Relaxed structures from a DFT study of the ligand transfer F* + Hacac → acac* + HF, which hands acac to a top Al atom (originally bonded to 5 F) on α-AlF3(01-12) at its fivefold site

They can include metastable forms and reference structures, such as a clean host or a free molecule. Learned potentials proposed many of the starting structures, and made any amorphous part.

A slab (Al48C5F144H8O2), relaxed in r2SCAN+rVV10 with the first 56 atoms held:
207
Lattice="13.872 0 0 0.5614 13.8607 0 0 0 27.5" pbc="T T F"
F 6.68 0.451 6
F 13.616 0.451 6.001
F 3.353 3.916 6
F 10.285 3.914 6.001
F 6.958 7.379 6.001
F 13.898 7.383 6
F 3.633 10.847 6
F 10.57 10.849 6
F 1.965 0.369 7.363
F 8.901 0.369 7.363
F 3.991 1.794 7.396
F 10.927 1.794 7.397
F 5.574 3.834 7.363
F 12.509 3.834 7.362
F 0.663 5.26 7.395
F 7.6 5.259 7.396
F 2.246 7.3 7.363
F 9.181 7.299 7.362
F 4.272 8.725 7.396
F 11.207 8.725 7.395
F 5.854 10.765 7.363
F 12.791 10.765 7.363
F 0.944 12.19 7.396
F 7.88 12.19 7.396
Al 0.153 0.141 7.579
Al 7.089 0.141 7.579
Al 3.762 3.606 7.579
Al 10.697 3.606 7.58
Al 0.434 7.072 7.579
Al 7.37 7.071 7.579
Al 4.042 10.536 7.579
Al 10.978 10.537 7.579
Al 3.605 0.18 7.966
Al 10.541 0.18 7.967
Al 0.277 3.646 7.966
Al 7.214 3.645 7.967
Al 3.886 7.111 7.966
Al 10.822 7.111 7.965
Al 0.559 10.576 7.966
Al 7.494 10.576 7.966
F 6.93 1.913 8.076
F 13.866 1.913 8.076
F 2.002 3.298 8.083
F 8.938 3.297 8.086
F 3.603 5.378 8.076
F 10.539 5.378 8.075
F 5.611 6.763 8.085
F 12.546 6.763 8.082
F 7.211 8.843 8.075
F 14.147 8.843 8.077
F 2.283 10.227 8.084
F 9.219 10.228 8.083
F 3.883 12.308 8.076
F 10.819 12.308 8.077
F 5.891 13.693 8.084
F 12.827 13.693 8.084
F 4.143 3.338 9.418
F 0.815 6.804 9.42
F 7.747 6.807 9.423
F 4.421 10.27 9.424
F 11.356 10.263 9.417
F 1.097 13.728 9.419
F 8.027 13.734 9.423
F 11.052 3.362 9.468
F 3.296 0.605 9.616
F 10.223 0.602 9.612
F 6.923 4.073 9.618
F 13.846 4.07 9.614
F 3.57 7.539 9.614
F 10.505 7.519 9.616
F 7.178 11 9.614
F 14.116 11 9.615
F 5.46 0.6 10.885
F 12.396 0.584 10.875
F 0.687 2.009 10.871
F 7.605 2.016 10.885
F 2.138 4.068 10.867
F 4.276 5.486 10.877
F 11.21 5.475 10.945
F 5.734 7.535 10.873
F 12.672 7.526 10.865
F 0.946 8.945 10.881
F 7.878 8.95 10.882
F 2.41 10.993 10.876
F 9.342 10.994 10.876
F 4.56 12.413 10.882
F 11.491 12.402 10.86
F 9.073 4.065 10.964
Al 0.278 0.276 11.132
Al 7.212 0.278 11.138
Al 3.882 3.744 11.133
Al 0.549 7.203 11.135
Al 7.485 7.209 11.139
Al 4.161 10.674 11.138
Al 11.096 10.669 11.131
Al 10.829 3.733 11.242
Al 10.68 0.269 11.338
Al 0.426 3.74 11.349
Al 4.022 7.213 11.347
Al 10.957 7.207 11.35
Al 0.696 10.673 11.348
Al 7.63 10.678 11.349
Al 3.746 0.282 11.351
Al 7.353 3.749 11.357
F 3.494 2.045 11.615
F 10.431 2.013 11.628
F 5.594 3.421 11.595
F 12.564 3.391 11.611
F 7.09 5.516 11.615
F 14.044 5.506 11.613
F 2.269 6.89 11.611
F 9.199 6.898 11.618
F 3.773 8.977 11.616
F 10.706 8.976 11.599
F 5.876 10.354 11.615
F 12.814 10.351 11.611
F 7.378 12.44 11.615
F 14.324 12.436 11.614
F 2.557 13.81 11.612
F 9.485 13.803 11.607
F 6.916 0.74 12.881
F 13.846 0.739 12.866
F 3.592 4.211 12.873
F 7.165 7.68 12.876
F 14.11 7.673 12.871
F 3.852 11.144 12.877
F 10.787 11.134 12.869
F 10.598 4.126 12.99
F 4.139 0.008 13.072
F 0.862 3.475 13.056
F 7.67 3.474 13.079
F 4.415 6.944 13.067
F 11.361 6.99 13.062
F 1.09 10.4 13.068
F 8.015 10.401 13.071
F 11.612 13.794 13.051
F 11.213 2.061 14.325
F 2.131 0.637 14.418
F 4.278 2.144 14.412
F 12.725 4.12 14.365
F 0.964 5.621 14.432
F 7.853 5.623 14.441
F 2.396 7.59 14.395
F 9.319 7.602 14.414
F 4.546 9.082 14.412
F 11.491 9.083 14.427
F 6.004 11.036 14.433
F 12.947 11.04 14.407
F 1.246 12.536 14.405
F 8.15 12.536 14.4
Al 0.389 0.414 14.511
Al 7.304 0.412 14.53
F 9.053 0.617 14.5
Al 3.979 3.885 14.524
F 5.717 4.113 14.492
Al 0.654 7.351 14.516
Al 7.58 7.357 14.52
Al 4.26 10.817 14.523
Al 11.203 10.813 14.514
Al 10.99 3.812 14.771
Al 3.887 0.402 14.91
Al 10.84 0.383 14.858
Al 0.553 3.866 14.895
Al 7.497 3.855 14.911
Al 4.15 7.336 14.902
Al 11.092 7.326 14.882
Al 0.837 10.797 14.904
Al 7.772 10.796 14.908
F 9.239 3.514 15.02
F 5.679 0.073 15.104
F 12.639 0.054 15.066
F 7.15 2.048 15.142
F 0.255 2.059 15.101
F 2.364 3.545 15.096
F 3.835 5.539 15.121
F 10.758 5.577 15.058
F 5.95 7.039 15.107
F 12.904 7.027 15.1
F 0.526 8.998 15.13
F 7.45 9.002 15.141
F 2.637 10.488 15.103
F 9.573 10.489 15.09
F 4.132 12.461 15.136
F 11.076 12.451 15.138
F 3.597 0.821 16.498
F 10.662 0.765 16.497
O 11.397 3.42 16.495
F 7.266 4.25 16.523
F 0.345 4.255 16.509
F 10.819 7.745 16.482
F 3.84 7.752 16.485
F 0.541 11.218 16.487
F 7.503 11.225 16.495
H 12.102 1.458 17.138
H 9.336 4.704 17.511
O 12.955 1.427 17.632
H 10.641 5.887 17.586
C 11.271 3.855 17.69
C 10.292 4.932 17.99
C 13.003 2.329 18.58
C 12.093 3.358 18.715
H 1.19 2.259 18.944
H 10.144 5.043 19.061
C 0.264 2.131 19.512
H 12.101 3.906 19.646
H 0.266 1.11 19.898
H 0.247 2.847 20.328

A slab (Al48C5F144H8O2), relaxed in r2SCAN+rVV10 with the first 56 atoms held:
207
Lattice="13.872 0 0 0.5614 13.8607 0 0 0 27.5" pbc="T T F"
F 6.68 0.451 6
F 13.616 0.451 6.001
F 3.353 3.916 6
F 10.285 3.914 6.001
F 6.958 7.379 6.001
F 13.898 7.383 6
F 3.633 10.847 6
F 10.57 10.849 6
F 1.965 0.369 7.363
F 8.901 0.369 7.363
F 3.991 1.794 7.396
F 10.927 1.794 7.397
F 5.574 3.834 7.363
F 12.509 3.834 7.362
F 0.663 5.26 7.395
F 7.6 5.259 7.396
F 2.246 7.3 7.363
F 9.181 7.299 7.362
F 4.272 8.725 7.396
F 11.207 8.725 7.395
F 5.854 10.765 7.363
F 12.791 10.765 7.363
F 0.944 12.19 7.396
F 7.88 12.19 7.396
Al 0.153 0.141 7.579
Al 7.089 0.141 7.579
Al 3.762 3.606 7.579
Al 10.697 3.606 7.58
Al 0.434 7.072 7.579
Al 7.37 7.071 7.579
Al 4.042 10.536 7.579
Al 10.978 10.537 7.579
Al 3.605 0.18 7.966
Al 10.541 0.18 7.967
Al 0.277 3.646 7.966
Al 7.214 3.645 7.967
Al 3.886 7.111 7.966
Al 10.822 7.111 7.965
Al 0.559 10.576 7.966
Al 7.494 10.576 7.966
F 6.93 1.913 8.076
F 13.866 1.913 8.076
F 2.002 3.298 8.083
F 8.938 3.297 8.086
F 3.603 5.378 8.076
F 10.539 5.378 8.075
F 5.611 6.763 8.085
F 12.546 6.763 8.082
F 7.211 8.843 8.075
F 14.147 8.843 8.077
F 2.283 10.227 8.084
F 9.219 10.228 8.083
F 3.883 12.308 8.076
F 10.819 12.308 8.077
F 5.891 13.693 8.084
F 12.827 13.693 8.084
F 4.145 3.336 9.417
F 0.815 6.8 9.419
F 7.746 6.807 9.422
F 4.421 10.269 9.423
F 11.359 10.269 9.415
F 1.097 13.727 9.42
F 8.028 13.735 9.423
F 11.051 3.368 9.477
F 3.295 0.604 9.616
F 10.23 0.596 9.617
F 6.923 4.076 9.618
F 13.839 4.071 9.612
F 3.566 7.539 9.613
F 10.503 7.515 9.615
F 7.174 11.005 9.612
F 14.117 10.999 9.615
F 5.46 0.601 10.884
F 12.398 0.586 10.881
F 0.686 2.007 10.872
F 7.607 2.019 10.881
F 2.134 4.061 10.86
F 4.274 5.484 10.875
F 5.73 7.534 10.866
F 12.673 7.523 10.861
F 0.946 8.941 10.879
F 7.877 8.954 10.875
F 2.41 10.989 10.877
F 9.341 11.002 10.868
F 4.558 12.411 10.882
F 11.498 12.407 10.877
F 9.076 4.074 10.969
F 11.208 5.474 10.968
Al 0.277 0.272 11.134
Al 7.215 0.281 11.139
Al 3.882 3.742 11.129
Al 0.548 7.2 11.132
Al 7.482 7.213 11.136
Al 4.161 10.672 11.138
Al 11.095 10.673 11.127
Al 3.747 0.28 11.35
Al 0.422 3.737 11.34
Al 10.827 3.733 11.26
Al 4.021 7.212 11.345
Al 10.954 7.212 11.346
Al 0.695 10.669 11.348
Al 7.63 10.681 11.346
Al 10.682 0.274 11.355
Al 7.355 3.752 11.354
F 3.495 2.043 11.615
F 10.428 2.015 11.633
F 5.595 3.424 11.597
F 12.566 3.39 11.617
F 7.088 5.518 11.615
F 14.047 5.501 11.615
F 2.269 6.886 11.608
F 9.194 6.903 11.617
F 3.773 8.975 11.617
F 10.7 8.982 11.586
F 12.813 10.349 11.609
F 5.876 10.355 11.614
F 7.378 12.443 11.615
F 14.326 12.432 11.617
F 2.557 13.81 11.612
F 9.487 13.804 11.614
F 6.916 0.748 12.879
F 13.847 0.734 12.869
F 3.567 4.21 12.864
F 7.151 7.694 12.866
F 14.118 7.659 12.87
F 3.85 11.14 12.877
F 10.782 11.131 12.862
F 10.606 4.087 13.02
F 4.14 0.006 13.071
F 0.847 3.471 13.056
F 7.701 3.473 13.071
F 4.41 6.938 13.066
F 11.36 7.018 13.051
F 1.09 10.386 13.067
F 8.015 10.405 13.067
F 11.623 13.846 13.077
F 2.129 0.625 14.421
F 4.278 2.142 14.41
F 5.714 4.119 14.395
F 12.72 4.119 14.418
F 7.862 5.641 14.411
F 2.39 7.567 14.404
F 9.307 7.648 14.39
F 4.541 9.075 14.416
F 11.496 9.09 14.43
F 6.003 11.036 14.427
F 12.95 11.034 14.399
F 1.248 12.519 14.4
F 8.155 12.544 14.397
Al 0.387 0.392 14.511
Al 7.314 0.424 14.529
F 9.056 0.637 14.496
F 11.218 2.089 14.486
Al 3.982 3.88 14.507
F 0.948 5.606 14.482
Al 0.645 7.343 14.52
Al 7.575 7.373 14.508
Al 4.26 10.812 14.523
Al 11.201 10.814 14.505
Al 10.979 3.848 14.837
Al 3.892 0.396 14.909
Al 10.845 0.38 14.922
Al 0.56 3.829 14.874
Al 7.478 3.879 14.882
Al 4.151 7.326 14.903
Al 11.072 7.347 14.872
Al 0.835 10.785 14.901
Al 7.772 10.804 14.904
F 10.699 5.62 14.99
F 12.647 0.04 15.092
F 5.687 0.08 15.1
F 0.253 2.037 15.111
F 7.149 2.068 15.137
F 2.362 3.537 15.082
F 9.221 3.55 15.08
F 3.843 5.523 15.124
F 5.951 7.035 15.098
F 12.882 7.028 15.071
F 0.525 8.987 15.132
F 7.433 9.011 15.141
F 2.636 10.48 15.103
F 9.57 10.483 15.083
F 11.071 12.439 15.117
F 4.135 12.456 15.136
F 3.609 0.818 16.495
F 0.358 4.163 16.516
F 7.138 4.309 16.468
F 3.849 7.732 16.49
F 10.792 7.75 16.477
F 0.538 11.197 16.487
F 7.505 11.233 16.491
F 10.596 0.642 16.552
O 11.372 3.835 16.624
H 13.13 5.139 17.218
H 9.679 2.132 17.535
H 8.66 3.575 17.723
C 10.734 3.97 17.731
O 12.983 5.991 17.696
C 9.583 3.083 18.049
C 11.989 5.983 18.54
C 11.042 4.982 18.655
H 11.627 8.026 18.753
H 9.507 2.932 19.125
C 11.945 7.196 19.391
H 10.373 5.063 19.5
H 12.941 7.433 19.767
H 11.24 7.092 20.21

A slab (Al48C5F143H7O2), relaxed in r2SCAN+rVV10 with the first 56 atoms held:
205
Lattice="13.872 0 0 0.5614 13.8607 0 0 0 27.5" pbc="T T F"
F 6.68 0.451 6
F 13.616 0.451 6.001
F 3.353 3.916 6
F 10.285 3.914 6.001
F 6.958 7.379 6.001
F 13.898 7.383 6
F 3.633 10.847 6
F 10.57 10.849 6
F 1.965 0.369 7.363
F 8.901 0.369 7.363
F 3.991 1.794 7.396
F 10.927 1.794 7.397
F 5.574 3.834 7.363
F 12.509 3.834 7.362
F 0.663 5.26 7.395
F 7.6 5.259 7.396
F 2.246 7.3 7.363
F 9.181 7.299 7.362
F 4.272 8.725 7.396
F 11.207 8.725 7.395
F 5.854 10.765 7.363
F 12.791 10.765 7.363
F 0.944 12.19 7.396
F 7.88 12.19 7.396
Al 0.153 0.141 7.579
Al 7.089 0.141 7.579
Al 3.762 3.606 7.579
Al 10.697 3.606 7.58
Al 0.434 7.072 7.579
Al 7.37 7.071 7.579
Al 4.042 10.536 7.579
Al 10.978 10.537 7.579
Al 3.605 0.18 7.966
Al 10.541 0.18 7.967
Al 0.277 3.646 7.966
Al 7.214 3.645 7.967
Al 3.886 7.111 7.966
Al 10.822 7.111 7.965
Al 0.559 10.576 7.966
Al 7.494 10.576 7.966
F 6.93 1.913 8.076
F 13.866 1.913 8.076
F 2.002 3.298 8.083
F 8.938 3.297 8.086
F 3.603 5.378 8.076
F 10.539 5.378 8.075
F 5.611 6.763 8.085
F 12.546 6.763 8.082
F 7.211 8.843 8.075
F 14.147 8.843 8.077
F 2.283 10.227 8.084
F 9.219 10.228 8.083
F 3.883 12.308 8.076
F 10.819 12.308 8.077
F 5.891 13.693 8.084
F 12.827 13.693 8.084
F 4.142 3.338 9.418
F 0.815 6.804 9.421
F 7.746 6.809 9.425
F 4.421 10.271 9.424
F 11.357 10.263 9.417
F 1.098 13.727 9.419
F 8.027 13.733 9.422
F 11.055 3.361 9.465
F 3.294 0.604 9.616
F 10.223 0.598 9.613
F 6.921 4.074 9.618
F 13.846 4.072 9.613
F 3.572 7.539 9.615
F 10.509 7.517 9.618
F 7.176 11.001 9.614
F 14.115 11.001 9.615
F 5.46 0.6 10.884
F 12.396 0.582 10.873
F 0.686 2.007 10.867
F 7.606 2.016 10.88
F 2.137 4.067 10.867
F 4.276 5.487 10.879
F 11.214 5.475 10.945
F 5.734 7.537 10.88
F 12.674 7.526 10.869
F 0.947 8.946 10.88
F 7.878 8.951 10.883
F 2.409 10.994 10.874
F 9.341 10.996 10.875
F 4.557 12.413 10.883
F 11.491 12.4 10.861
F 9.074 4.065 10.954
Al 0.277 0.276 11.13
Al 7.213 0.279 11.137
Al 3.883 3.744 11.134
Al 0.55 7.202 11.136
Al 7.487 7.21 11.143
Al 4.16 10.674 11.138
Al 11.095 10.668 11.129
Al 10.828 3.732 11.236
Al 3.745 0.283 11.35
Al 10.68 0.267 11.339
Al 0.425 3.739 11.347
Al 4.023 7.214 11.349
Al 0.696 10.674 11.346
Al 7.629 10.679 11.349
Al 7.354 3.749 11.356
Al 10.959 7.206 11.356
F 3.493 2.044 11.615
F 10.432 2.01 11.623
F 5.594 3.421 11.593
F 12.565 3.388 11.606
F 7.091 5.517 11.614
F 14.047 5.504 11.617
F 2.27 6.891 11.612
F 9.201 6.898 11.62
F 3.772 8.978 11.617
F 10.706 8.978 11.598
F 5.875 10.357 11.617
F 12.814 10.352 11.611
F 7.379 12.441 11.614
F 14.325 12.437 11.616
F 2.554 13.813 11.615
F 9.486 13.802 11.61
F 6.922 0.743 12.88
F 13.834 0.745 12.866
F 3.586 4.211 12.873
F 7.173 7.684 12.88
F 14.115 7.679 12.871
F 3.847 11.142 12.878
F 10.783 11.13 12.869
F 10.596 4.125 12.978
F 4.142 0.008 13.069
F 0.861 3.456 13.054
F 7.676 3.471 13.072
F 4.41 6.946 13.072
F 11.362 7.006 13.069
F 1.095 10.403 13.067
F 8.013 10.404 13.072
F 11.616 13.782 13.054
F 11.213 2.052 14.281
F 2.13 0.645 14.4
F 4.277 2.144 14.411
F 12.727 4.104 14.352
F 0.966 5.618 14.408
F 7.859 5.628 14.426
F 2.395 7.587 14.416
F 9.323 7.614 14.435
F 4.535 9.084 14.418
F 5.999 11.036 14.438
F 12.947 11.04 14.385
F 1.241 12.543 14.406
F 8.149 12.54 14.393
Al 0.392 0.422 14.503
Al 7.305 0.416 14.53
F 9.061 0.608 14.519
Al 3.983 3.886 14.523
F 5.719 4.113 14.462
Al 0.654 7.349 14.516
Al 7.587 7.359 14.527
F 11.492 9.083 14.463
Al 4.254 10.818 14.525
Al 11.202 10.81 14.511
Al 10.988 3.81 14.756
Al 3.887 0.404 14.904
Al 10.848 0.396 14.857
Al 0.556 3.867 14.883
Al 7.5 3.864 14.911
Al 4.155 7.334 14.911
Al 11.092 7.312 14.907
Al 0.831 10.798 14.896
Al 7.769 10.8 14.908
F 9.239 3.511 15.006
F 10.75 5.572 15.031
F 5.679 0.075 15.102
F 12.645 0.063 15.093
F 7.155 2.049 15.139
F 0.255 2.053 15.136
F 2.363 3.547 15.091
F 3.84 5.537 15.126
F 5.954 7.042 15.105
F 12.911 7.019 15.104
F 0.524 9.002 15.129
F 7.448 9.009 15.144
F 2.628 10.498 15.115
F 9.572 10.502 15.093
F 11.096 12.449 15.147
F 4.126 12.464 15.13
F 3.586 0.813 16.49
O 10.621 0.826 16.546
O 11.329 3.457 16.464
F 0.33 4.274 16.489
F 7.229 4.264 16.507
F 3.86 7.75 16.496
F 10.836 7.705 16.512
F 0.502 11.238 16.476
F 7.51 11.242 16.494
C 11.241 0.846 17.683
C 11.633 3.297 17.677
H 12.652 12.766 17.749
H 11.685 5.41 17.967
C 11.678 2.018 18.273
H 11.024 12.869 18.411
C 11.984 13.388 18.357
C 11.973 4.5 18.49
H 13.055 4.515 18.642
H 12.066 1.958 19.28
H 12.409 13.483 19.352
H 11.495 4.453 19.469

A slab (Al48C5F144H8O2), relaxed in r2SCAN+rVV10 with the first 56 atoms held:
207
Lattice="13.872 0 0 0.5614 13.8607 0 0 0 27.5" pbc="T T F"
F 6.68 0.451 6
F 13.616 0.451 6.001
F 3.353 3.916 6
F 10.285 3.914 6.001
F 6.958 7.379 6.001
F 13.898 7.383 6
F 3.633 10.847 6
F 10.57 10.849 6
F 1.965 0.369 7.363
F 8.901 0.369 7.363
F 3.991 1.794 7.396
F 10.927 1.794 7.397
F 5.574 3.834 7.363
F 12.509 3.834 7.362
F 0.663 5.26 7.395
F 7.6 5.259 7.396
F 2.246 7.3 7.363
F 9.181 7.299 7.362
F 4.272 8.725 7.396
F 11.207 8.725 7.395
F 5.854 10.765 7.363
F 12.791 10.765 7.363
F 0.944 12.19 7.396
F 7.88 12.19 7.396
Al 0.153 0.141 7.579
Al 7.089 0.141 7.579
Al 3.762 3.606 7.579
Al 10.697 3.606 7.58
Al 0.434 7.072 7.579
Al 7.37 7.071 7.579
Al 4.042 10.536 7.579
Al 10.978 10.537 7.579
Al 3.605 0.18 7.966
Al 10.541 0.18 7.967
Al 0.277 3.646 7.966
Al 7.214 3.645 7.967
Al 3.886 7.111 7.966
Al 10.822 7.111 7.965
Al 0.559 10.576 7.966
Al 7.494 10.576 7.966
F 6.93 1.913 8.076
F 13.866 1.913 8.076
F 2.002 3.298 8.083
F 8.938 3.297 8.086
F 3.603 5.378 8.076
F 10.539 5.378 8.075
F 5.611 6.763 8.085
F 12.546 6.763 8.082
F 7.211 8.843 8.075
F 14.147 8.843 8.077
F 2.283 10.227 8.084
F 9.219 10.228 8.083
F 3.883 12.308 8.076
F 10.819 12.308 8.077
F 5.891 13.693 8.084
F 12.827 13.693 8.084
F 4.137 3.338 9.423
F 11.081 3.333 9.419
F 0.816 6.803 9.418
F 4.419 10.272 9.423
F 11.359 10.269 9.421
F 1.094 13.735 9.424
F 8.029 13.728 9.417
F 7.725 6.827 9.468
F 3.289 0.606 9.615
F 10.227 0.603 9.615
F 6.896 4.067 9.612
F 13.84 4.07 9.616
F 3.596 7.539 9.618
F 10.518 7.535 9.614
F 7.178 10.984 9.617
F 14.114 11.004 9.614
F 5.453 0.599 10.876
F 12.393 0.597 10.877
F 0.67 2.017 10.882
F 7.602 2.006 10.86
F 9.069 4.049 10.874
F 2.132 4.065 10.885
F 4.278 5.481 10.884
F 11.231 5.474 10.87
F 12.682 7.533 10.866
F 7.883 8.94 10.945
F 0.949 8.951 10.877
F 2.406 11 10.873
F 9.345 10.991 10.867
F 4.551 12.415 10.881
F 11.491 12.41 10.881
F 5.746 7.531 10.963
Al 0.272 0.278 11.139
Al 7.207 0.273 11.131
Al 3.885 3.743 11.139
Al 10.822 3.741 11.133
Al 0.555 7.209 11.132
Al 4.158 10.674 11.138
Al 11.094 10.668 11.136
Al 7.501 7.198 11.243
Al 3.741 0.282 11.349
Al 10.679 0.278 11.349
Al 7.352 3.734 11.338
Al 10.97 7.205 11.349
Al 0.694 10.678 11.347
Al 0.418 3.747 11.351
Al 4.025 7.214 11.357
Al 7.63 10.672 11.35
F 3.49 2.044 11.615
F 10.435 2.04 11.614
F 5.596 3.408 11.607
F 12.54 3.414 11.611
F 7.104 5.478 11.628
F 14.038 5.51 11.615
F 2.266 6.886 11.594
F 9.237 6.856 11.611
F 3.762 8.981 11.615
F 10.717 8.971 11.613
F 5.871 10.363 11.618
F 12.814 10.355 11.611
F 7.378 12.441 11.599
F 14.318 12.442 11.616
F 2.549 13.819 11.615
F 9.486 13.816 11.611
F 6.899 0.739 12.869
F 13.836 0.747 12.878
F 3.589 4.204 12.882
F 10.518 4.203 12.866
F 14.135 7.677 12.872
F 3.837 11.147 12.874
F 10.785 11.138 12.872
F 7.269 7.591 12.991
F 4.126 0.007 13.072
F 11.073 0.004 13.069
F 7.723 3.399 13.051
F 0.812 3.472 13.072
F 4.344 6.936 13.078
F 11.406 6.939 13.055
F 1.085 10.409 13.068
F 8.035 10.454 13.062
F 7.884 5.526 14.326
F 2.116 0.64 14.435
F 9.059 0.644 14.408
F 4.26 2.141 14.407
F 11.229 2.14 14.406
F 12.675 4.102 14.415
F 0.949 5.609 14.41
F 9.397 7.585 14.364
F 4.528 9.088 14.432
F 11.508 9.086 14.431
F 5.993 11.066 14.41
F 12.941 11.053 14.405
F 1.219 12.546 14.414
F 8.165 12.548 14.425
Al 0.372 0.421 14.525
Al 7.314 0.417 14.515
Al 3.976 3.878 14.532
Al 10.934 3.879 14.511
F 5.725 4.082 14.501
Al 0.651 7.349 14.523
F 2.39 7.577 14.486
Al 4.254 10.821 14.517
Al 11.198 10.816 14.518
Al 7.661 7.278 14.772
Al 3.884 0.398 14.91
Al 10.821 0.402 14.905
Al 7.513 3.848 14.858
Al 0.558 3.867 14.91
Al 4.168 7.323 14.909
Al 11.097 7.331 14.895
Al 0.825 10.8 14.905
Al 7.765 10.791 14.882
F 5.91 6.981 15.022
F 5.685 0.092 15.089
F 12.62 0.092 15.104
F 0.243 2.066 15.137
F 7.187 2.055 15.138
F 2.35 3.54 15.106
F 9.311 3.519 15.066
F 3.823 5.515 15.143
F 10.8 5.524 15.101
F 12.908 7.01 15.095
F 0.508 9.002 15.122
F 7.431 9.043 15.059
F 2.625 10.501 15.102
F 9.576 10.493 15.103
F 4.123 12.464 15.139
F 11.071 12.463 15.13
F 3.616 0.819 16.499
F 10.525 0.822 16.488
F 7.336 4.228 16.498
F 0.265 4.288 16.497
O 8.071 6.884 16.495
F 3.932 7.725 16.517
F 10.889 7.721 16.508
F 0.528 11.215 16.49
F 7.488 11.214 16.48
H 8.774 4.918 17.14
H 6.013 8.173 17.507
O 9.629 4.889 17.631
H 7.32 9.352 17.589
C 7.947 7.319 17.69
C 6.968 8.397 17.99
C 9.678 5.791 18.579
C 8.769 6.822 18.714
H 11.737 5.687 18.939
H 6.817 8.505 19.061
C 10.81 5.591 19.511
H 8.779 7.37 19.645
H 10.792 4.579 19.92
H 10.809 6.324 20.312
